Simulation summary

[r2SCAN] RuO2 in P42/mnm, rutile-type structure, in tension along [001], other stresses relaxed (remark: not checked against measurements; approximate; only a few wavevectors were tested): soft-phonon-limited theoretical strength (true stress) = 49.0 GPa, critical engineering tensile strain εc for the first lattice instability = 13.3 %